Calculated properties

crystal & symmetry & case & functional & a-axis lattice constant [Å] & unit-cell edge length b [Å] & c-axis length [Å] & calculated density [g/cc] & mean nearest-neighbour distance [Å] & shortest Ca–neighbor distance in the first coordination shell [Å] \\
\hline
Ca$_{2}$Au & No. 64 & +0.5% uniaxial strain along [100] & r²SCAN & 4.458 & 7.037 & 13.01 & 4.509 & 2.922 & 2.922 \\